{"formula": "monoclinic ZrO2", "case": "calcium–tantalum complex (CaZr–TaZr), charge 0, spin 1/2, about C1 symmetry, nucleus: O with 3 Zr at 2.06 to 2.23 Å, 2.61 Å from the atom with the most spin", "xc": "DD-PBE0 on HSE06 geometries", "remark": "this charge is never the stable one", "isotropic ¹⁷O hyperfine constant A_iso [MHz]": -15.0, "A_dip(¹⁷O) (A∥ = A_iso + 2A_dip) [MHz]": -13.4, "¹⁷O nuclear quadrupole coupling e²Qq/h [MHz]": -1.77, "Voronoi spin population of the atom [electrons]": 0.078}
{"formula": "amorphous In-Ga-Zn oxide (In:Ga:Zn = 3:2:1)", "case": "Ga atom (with a share of the trapped electrons; neighbours O at 1.89, 1.90 and 1.93 Å; nearest metal Zn at 2.53 Å; 1.65 Å from the defect) at an O vacancy (charge 0; the missing O was bonded to 1 In, 1 Ga and 1 Zn; nearest metals Zn at 1.5 Å, Ga at 1.7 Å, In at 2.5 Å, In at 3.1 Å and Ga at 3.4 Å)", "xc": "LAK on r²SCAN geometries", "remark": "such values missed their lab check; a learned potential made the glass", "C_Q(⁷¹Ga) [MHz]": -18.7, "quadrupolar asymmetry": 0.15}
{"formula": "an α-In2Se3-type monolayer of Ga2Se2Te (Se-Ga-Se-Ga-Te from the bottom)", "case": "the polar form is the one with its fourfold metal below, uniform polarization reversal at fixed lattice, starting with the fourfold metal below and sixfold above, s is the path length over all atoms", "xc": "r²SCAN+rVV10", "remark": "not checked against measurements", "electrostatic potential difference at s = 4.71 Å (top vacuum minus bottom vacuum) [V]": 1.47}
{"formula": "α-cristobalite SiO2(101) surface with a single-silanol density of 4.9 nm⁻²", "case": "reaction O-V(NMe2)3* → O-V(NMe2)(NMeCH2)* + HNMe2 (hydrogen transfer between ligands; following O-H* + V(NMe2)4 → O-V(NMe2)3* + HNMe2; the grafted V is bonded to one O of the surface), 1.63 nm² supercell", "xc": "transition-state theory on ωB97M-V//r²SCAN+rVV10", "remark": "not checked against measurements; the reference surface isn't in its lowest form", "log₁₀ of the first-order rate constant for crossing the barrier from the start of the path, in s⁻¹, at 100 °C": -10.0, "log₁₀ of the first-order rate constant for crossing the barrier from the start of the path, in s⁻¹, at 200 °C": -5.3, "log₁₀ of the first-order rate constant for crossing the barrier from the start of the path, in s⁻¹, at 300 °C": -2.1, "log₁₀ of the first-order rate constant for crossing the barrier from the start of the path, in s⁻¹, at 400 °C": 0.1}
{"formula": "bare InP(110)", "case": "etch step SF4(g) → 2 F (each on 1 In) + SF2 (on 1 P) (SF4 breaking its S-F bond), 1.47 nm² cell", "xc": "r²SCAN+rVV10", "remark": "the saddle may be that of another motion", "qTS(S) of the reacting atom (Bader) [e]": 2.05, "qTS(F) of the reacting atom (Bader) [e]": -0.71}
{"formula": "Gd-substituted Pbca Hf0.5Zr0.5O2 (antipolar orthorhombic), Gd/(all cations) = 12.5%, compensating O vacancy site fraction = 3.12%", "case": "on a (111) polar-phase template at +2% epitaxial strain, in its own energetically favored orientation, one Hf14Zr14Gd4O62 quasirandom configuration", "xc": "HSE06 on r²SCAN+rVV10 geometries", "remark": "not checked against measurements; 4f levels left out", "calculated Eg (counting any defect levels) [eV]": 5.35}
{"formula": "hydroxylated α-Al2O3(0001), with 15.3 bridging OH per nm²", "case": "reaction O-H* + AlH3(NMe3) → O-AlH2(NMe3)* + H2 (first ligand exchange), 1.37 nm² cell", "xc": "transition-state theory on RPBE//r²SCAN+rVV10", "remark": "r2SCAN+rVV10 missed its lab check on barriers; a higher saddle may lie on the way", "log10 k for the surface reaction of the adsorbed reactant (k in s⁻¹, 100 °C)": 4.1, "log10 k for the surface reaction of the adsorbed reactant (k in s⁻¹, 200 °C)": 5.9, "log10 k for the surface reaction of the adsorbed reactant (k in s⁻¹, 300 °C)": 7.1, "log10 k for the surface reaction of the adsorbed reactant (k in s⁻¹, 400 °C)": 7.9}
{"formula": "N incorporated interstitially just under the mixed Si–Ti termination of TiSi(210)", "case": "axes b < c < a, the most weakly bound atom of an adsorbed layer of 10.3 N atoms/nm² (10 per cell), with the others left on the surface, most stable site 2.15 to 4.3 Å deep", "xc": "RPBE on rescaled rev-vdW-DF2 geometries", "remark": "the same calculation in rev-vdW-DF2 missed its lab check on pure metals; the layer reconstructs the surface, and other reconstructions may be lower; reference state: metastable, as a structure with one of the layer's atoms under the surface lies lower", "energy with respect to surface-adsorbed N [eV]": 0.67}
{"formula": "elementary step RuCl4* → RuCl3* + Cl* on RuAl(100) (Al termination) with CH3CH(CH2)CH3 pre-adsorbed at 2.8 per nm²", "case": "supercell area of 1.07 nm²", "xc": "harmonic transition-state theory on RPBE//rev-vdW-DF2", "remark": "may be too fast, as any rise to the separated fragments isn't counted", "common logarithm of the reaction probability per surface collision from the gas phase at 300 °C, layer blocking not included": 0.0}
{"formula": "Ta2AlC", "sg": "P63/mmc", "case": "interstitial Ti", "xc": "r²SCAN", "remark": "not checked against measurements; a lower, disordered structure isn't counted; a lower resting form isn't counted; it pushes an atom of Al off its site", "heat of solution of Ti from bulk titanium [eV]": 2.35}
{"formula": "single Pb adatom on the Ir(111) surface", "xc": "transition-state theory on PBEsol with r²SCAN+rVV10's prefactor", "remark": "the same calculation in r2SCAN+rVV10 missed its lab check on barriers", "adatom hop rate per path along the easy diffusion direction at 25 °C [s⁻¹]": 3.1e+10}
{"formula": "hydroxyl-covered monoclinic HfO2(001) with 7.6 bridged OH groups per nm²", "case": "band of the antisymmetric Hf-O stretch of OH bonded to two Hf (mixed with the symmetric Hf-O stretch of OH bonded to two Hf; bend of OH bonded to two Hf; 4 modes per cell), 1.1 nm² surface cell", "xc": "HSE06-D3(BJ)", "remark": "not checked against measurements; less sure, as it couples to atoms that were held", "infrared intensity I⊥ (per cell, field perpendicular to the surface plane) [km/mol]": 2.1}
{"formula": "TaN", "sg": "P-62m", "case": "S trapped at a vacancy of N, S next to 5 Ta and 2 N", "xc": "r²SCAN", "S Bader charge [e]": -1.30, "S Bader volume [Å^3]": 15.0}
{"formula": "Si–N bond cleavage by F⁻ in the silicon nitride cluster model Si(NH2)2(OH)-NHSiH3 in aqueous solution", "case": "microsolvated by 2 extra waters, 1 mol/L etchant, associative route", "xc": "ωB97M-V/SMD//B3LYP-D4", "remark": "this method missed its lab check; ωB97M-V's Si-N barriers are far below those from measured etch rates", "gas-phase electronic energy term in the Gibbs free energy barrier ΔG‡ at 25 °C [kJ mol⁻¹]": -69.7, "continuum solvation component of the Gibbs free energy barrier at 25 °C [kJ mol⁻¹]": 66.6, "ZPE part of the Gibbs barrier (25 °C) [kJ mol⁻¹]": 6.1, "thermal enthalpy contribution to ΔG‡ at 25 °C [kJ mol⁻¹]": -5.3, "entropic component of the activation free energy (−TΔS, 25 °C) [kJ mol⁻¹]": 62.9}
{"formula": "AbA–BcB–AbA–CaC–BcB–CaC-stacked 6-layer WS2 slab", "case": "site order: bottom to top, uppercase = anion", "xc": "HSE06 on r²SCAN+rVV10 geometries", "remark": "not checked against measurements", "proportion of the valence-band-edge state localised in layer 6 from the bottom [%]": 1, "vacuum-aligned CBM at K (top-side vacuum reference) [eV]": -3.850, "CBM weight on layer 1 from the bottom [%]": 0.00, "CBM weight on layer 2 from the bottom [%]": 0.00, "CBM weight on layer 3 from the bottom [%]": 0.00, "CBM weight on layer 4 from the bottom [%]": 0.00}
{"formula": "amorphous indium gallium zinc oxide with an atomic ratio of In:Ga:Zn = 1:4:1", "case": "O atom (bonded to 2 Ga and 1 Zn; 3.54 Å from the defect) at interstitial H (charge -1; as H on metal; nearest metals In at 1.9 Å, Ga at 1.9 Å, Zn at 2.6 Å, Ga at 2.8 Å and Zn at 3.1 Å)", "xc": "r²SCAN", "remark": "not checked against measurements; a learned potential made the glass; usually not the lowest form at this charge; includes a lasting rearrangement of the glass; without the cell's charged background, about 0.2 eV higher per unit of positive charge; with the core hole its sign may differ", "O 1s binding energy shift in the initial-state approximation, relative to the O mean in the pristine film [eV]": 0.09, "ΔEB(O 1s, initial state) with respect to the same site in the defect-free cell [eV]": -0.01}
{"formula": "amorphous indium gallium zinc oxide with an atomic ratio of In:Ga:Zn = 1:3:6", "case": "random atom, non-defective", "xc": "r²SCAN ΔSCF", "remark": "not checked against measurements; a learned potential made the glass", "chemical shift of the O 1s binding energy with respect to its average in the defect-free film, averaged over the 9 O atoms bound to 1 Ga and 2 Zn [eV]": -0.16, "chemical shift of the O 1s binding energy with respect to its average in the defect-free film, averaged over the 9 O atoms bound to 1 Ga and 3 Zn [eV]": 0.01, "chemical shift of the O 1s binding energy with respect to its average in the defect-free film, averaged over the 3 O atoms bound to 1 In and 2 Ga [eV]": 0.27, "average O 1s binding energy shift of the 6 O atoms coordinated by 1 In, 1 Ga and 1 Zn, with respect to the O average in the defect-free film [eV]": -0.12, "average O 1s binding energy shift of the 7 O atoms coordinated by 1 In, 1 Ga and 2 Zn, with respect to the O average in the defect-free film [eV]": -0.04, "chemical shift of the O 1s binding energy with respect to its average in the defect-free film, averaged over the 3 O atoms bound to 1 In and 2 Zn [eV]": -0.75}
{"formula": "bare (001) surface of C54-TiSi2", "case": "C atom (in CH3O; bonded to 3 H and O) of reacted SiMe3(OMe) (split into C3H9Si (on Si and Ti) and CH3O (on Ti)), θ = 0.64 nm⁻²", "xc": "r²SCAN ΔSCF on r²SCAN+rVV10 geometries", "remark": "its lab check passed, but had no case like this; the thin slab distorts; the surface is metastable, as it has a lower form; other products may be lower", "C 1s BE (vs. EF, one-point calibration to experiment) [eV]": 286.60}
{"formula": "cubic Sc2O3", "case": "nitrogen–zirconium complex (NO–ZrSc), C1 geometry, q = -2", "xc": "HSE06 at r²SCAN's lattice", "average distance between the defect N atom and 3 neighboring Sc atoms [angstrom]": 2.091}
{"formula": "near-interface H interstitial in Al2O3/Ge(001)", "case": "2.2 Å into the Ge from interface 2, the lower (001) face of Ge against Al2O3, bonded to 1 O at charge +1, bonded to 1 Ge at charge -1", "xc": "HSE", "remark": "one site in one model; a metastable level; this method missed its lab check; includes rebonding", "ΔQ (0/-1) [amu^½ Å]": 11.2}
{"formula": "dissociation step *Hf(NH)F4 → *HfF4 + *NH on the (100) facet of HfN terminated by both Hf and N", "xc": "optB88-vdW//rev-vdW-DF2", "remark": "this method puts whole depositions too far uphill", "reaction energy with each species adsorbed separately [eV]": 1.92}
{"formula": "shorted Ru(0001)/t-ZrO2(100) (P42/nmc)/Ru(0001) capacitor", "case": "8 cation planes thick, clamped to the polar phase's lattice, pseudocubic indices, fourfold axis in the plane along the polar phase's long axis, hcp Ru strained to fit the film, abrupt single-domain model", "xc": "RPBE on r²SCAN+rVV10 geometries", "remark": "the same calculation in HSE06 missed its lab check; the electrode is strained by up to 5.5%; the film's middle turned polar", "n-type Schottky barrier height ΦBn (mean of the two interfaces) [eV]": 1.32, "hole barrier height averaged over both interfaces [eV]": 2.60}
{"formula": "hydrogen-terminated Ge(001)-2×1 surface", "case": "reaction GeCl2(g) + H* → GeHCl2* (insertion in a surface bond) at a surface Ge atom, 2.56 nm² supercell", "xc": "HSE06-D3(BJ)//r²SCAN+rVV10", "remark": "not checked against measurements", "activation energy from the adsorbed state [eV]": 1.22, "relative energy of the transition state (zero = separated reactants) [eV]": 0.34, "reverse activation energy [eV]": 1.65, "effective energy barrier (largest climb from any state to any later state on the path) [eV]": 1.22}
{"formula": "amorphous In-Zn-O with In:Zn = 1:2", "case": "Zn atom (bonded to 5 O; 3.86 Å from the defect) at interstitial H (charge -1; as a hydroxyl; nearest metals Zn at 2.2 Å, In at 2.5 Å, Zn at 2.5 Å, Zn at 2.6 Å and Zn at 2.7 Å)", "xc": "LAK on r²SCAN geometries", "remark": "such values missed their lab check; a learned potential made the glass; it may ionize in a larger cell; metals trap two of the electrons, and in HSE06 such forms are almost never as stable as charge +1; includes a lasting rearrangement of the glass", "⁶⁷Zn quadrupole coupling constant (C_Q) [MHz]": 8.0}